Calculated properties

[r²SCAN] rhombohedral F6 Pd1 Ru1 in R-3, No. 148: E_f = -1.77 eV per atom
[HISS] tetragonal Au1 In1 Pd2 in P4/mmm, No. 123 (remark: without LO-TO splitting): highest optical phonon frequency at Γ = 182 cm⁻¹